- PtPbAsO6 in P312, neutral hydrogen interstitial (H(i)), 27 atoms/cell: r2SCAN+rVV10 density of states within about 0.4 eV of the Fermi level 0.264 states/eV per atom
- GaAl5N5P in Cm, neutral nitrogen vacancy defect (VN) (site 4 of 5), relative to the pure elements, supercell of 36 atoms: SOGGA (remark: doubtful: it includes the strain energy of another functional's geometry) formation energy 5.39 eV
- Nb2W2Mo3 in C2/m: vdW-DF-cx density of states within about 0.2 eV of the Fermi level 0.505 states/eV per atom
- Mg3Y3RhPd2(10-10) surface in P-62m, 6.3 Å thin film: HSE calculated band gap 0.00 eV
- CdZn2Se3, neutral zinc vacancy defect (VZn) in a sheet, 36 atoms/cell: r²SCAN work function 6.40 eV
- orthorhombic LaTiO3 in Pnma, (100) surface, 5.6 Å film: optPBE-vdW density of states within about 0.2 eV of the Fermi level 0.553 states/eV per atom
- ordered Mg0.2Cd0.8Se0.4Te0.6 in R3m: BEEF-vdW calculated band gap 0.45 eV
- Mg4HfAg5 in P4/mmm: SevenNet-l3i5 (machine-learned potential) volume 18.7 Å³/atom
- CaLa2ThN4 in I4/mmm, Ce substituting for Th, 1 in 4: GGA-PBEsol substitution energy 0.59 eV
- Ti4Nb4Zn(100) surface in I4/mmm, 4.7 Å thin film: BEEF-vdW work function 3.75 eV
- TaMn2S6 in C2/m, neutral sulfur vacancy defect (VS) (next to 3 Mn), relative to the pure elements, supercell of 27 atoms: r2SCAN+rVV10 formation energy 1.17 eV
- ScPd5Ag2(100) surface in I4/mmm, 6.0 Å thin film: MACE-MPA-0 (machine-learned potential) surface energy 1.33 J/m2
- YCo2In(001) surface in Pmma, 7.1 Å thin film: HISS net magnetic moment 0.89 μB/atom
- CuAlSeTe(010) surface in Cc, 16.3 Å thin film: GGA-PBEsol electron affinity 4.40 eV
- Cs2PbPdCl6 in Fm-3m: r²SCAN density of states within about 0.4 eV of the Fermi level 0.366 states/eV per atom
- HfCoAl2(001) surface in Cmcm, 16.5 Å thin film: mBEEF (remark: doubtful: it includes the strain energy of another functional's geometry) surface energy 2.19 J/m2
- CdGeBr4 in C2/m: HSE (remark: doubtful: it includes the strain energy of another functional's geometry) formation energy -0.82 eV/atom
- PbCd3Se2Te2 in Amm2, (010) surface, 5.0 Å film: DFT-LDA (remark: doubtful: it includes the strain energy of another functional's geometry) surface energy 0.42 J/m2
- CaMg2Au2 in I4/mmm, cadmium-for-magnesium substitution (CdMg), 1/10 substitution: r²SCAN density of states within about 0.4 eV of the Fermi level 0.413 states/eV per atom
- Sc4IrCu2Al(10-10) surface in R-3m, 6.6 Å thin film: HISS density of states within about 0.2 eV of the Fermi level 0.502 states/eV per atom
- Pd5Ag7 in C2/m, (100) surface, 12.9 Å film: GGA-PBEsol surface energy 1.40 J/m2
- ordered Ga0.125Al0.875As0.5Sb0.5 in R3m, neutral gallium-on-antimony antisite defect (GaSb) (site 1 of 4), 48 atoms/cell: r²SCAN calculated widest gap near the Fermi level 0.206 eV, calculated gap between filled and empty levels 0.000 eV
- Zr3NbAl2C2 in P3m1, neutral aluminum vacancy defect (VAl) (next to 6 Al, 3 Nb and 3 Zr), relative to the pure elements, supercell of 32 atoms: PET-MAD-S 1.6 (machine-learned potential) formation energy 2.88 eV
- Cd2Hg3STe4 in Cm: Stillinger-Weber (force field) bulk modulus 47 GPa
- Pd2AsTe(010) surface in P21/c, 9.7 Å thin film: r²SCAN surface energy 0.72 J/m2
- BaNi3(11-20) surface in R-3m, 6.1 Å thin film: HISS calculated band gap 0.00 eV
- AgSb2Te4 in R-3m, isolated sheet, 2L: r2SCAN+D3(BJ) mean distance to the nearest neighbour 2.965 Å, height between the outermost atoms 24.11 Å, mean spacing of the layers 13.55 Å
- bismuth phosphate in Cmcm: HSEsol calculated band gap 5.12 eV; vs experiment: BiPO4 (phase not stated): band gap 4.2 eV (approximate value)
- B6N3P2As in P3m1, neutral arsenic vacancy defect (VAs), relative to the pure elements, supercell of 48 atoms: SevenNet-0 (machine-learned potential) formation energy -0.77 eV
- Zr10CrSb4As in C2: AM05 density of states within about 0.4 eV of the Fermi level 0.872 states/eV per atom
- Sc4PtNi3(11-20) surface in R-3m, 8.9 Å thin film: HSE12s (remark: doubtful) density of states within about 0.2 eV of the Fermi level 0.425 states/eV per atom
- ordered InSe0.75S0.25, antimony-for-selenium substitution (SbSe) (site 3 of 3) in a sheet, 1/12 substitution: r²SCAN (remark: doubtful) ionization energy 6.06 eV